## Co₃Ba₂O₅ (No. 71)
PBE+U results
lattice parameter a: 3.624 Å
unit-cell edge length b: 4.342 Å
length of lattice vector c: 18.14 Å

## Ca₂OF₂ (No. 65), under 4.5 GPa
r2SCAN meta-GGA results
lattice parameter a: 3.557 Å
unit-cell edge length b: 12.72 Å
length of lattice vector c: 2.979 Å
ρ_calc: 3.307 g/cc
nearest-neighbor distance averaged over all atoms: 2.278 Å
minimum first-shell distance around Ca: 2.184 Å